Calculated properties

| Compound | Space group | Case | Theory | Remark | Result |
|---|---|---|---|---|---|
| slab model of the tetragonal ZrO2 (001) surface (P42/nmc, free-standing, 4 cation layers) | - | (a, b, c) = (3.6, 3.6, 5.2) Å for indexing, 2:1 F-for-O exchange on both faces, 2 O replaced per face per 26 Å² cell | r²SCAN+rVV10 | not checked against measurements | parent-crystal ΔE vs. bulk monoclinic (P21/c) 60.9 meV per cation |
| aqueous half-reaction [MoO3F2(H2O)]²⁻ + e⁻ ⇌ [MoO2F2(OH)2]³⁻ | - | - | ωB97M-V/SMD//B3LYP-D4 with 12 explicit outer waters | the method's mean absolute error on like measurements is 0.19 V | E° vs SHE -0.91 V |
| cubic rhodium | Fm-3m, cubic | substitutional vanadium | GGA-PBEsol | this method missed its lab check | hydrostatic strain-induced shift in formation energy at ΔV/V = -1.5% -27 meV; hydrostatic strain-induced shift in formation energy at ΔV/V = +1.5% 24 meV; E_f(ε) − E_f(0) for biaxial strain ε = -2% in the (111) plane -62 meV; E_f(ε) − E_f(0) for biaxial strain ε = +2% in the (111) plane 37 meV; change in defect formation energy at -1% strain under uniaxial stress along [100] -8 meV; change in defect formation energy at +1% strain under uniaxial stress along [100] 5 meV |
| gaseous Mo(OMe)3⁻ | - | triplet, anion of: trimethoxomolybdenum | ωB97M-V//ωB97X-D3(BJ) | - | relative electronic energy of the quintet state (triplet = 0) 0.18 eV |